DFT results

compound & space group & functional & lowest optical phonon at the zone centre (negative if imaginary) [cm⁻¹] \\
\hline
Cd$_3$HgS$_3$Se & Cm & DFT (PBEsol) & 29.15 \\
Ba$_3$Au & R$\bar{3}$m & DFT (LDA) & 23.00 \\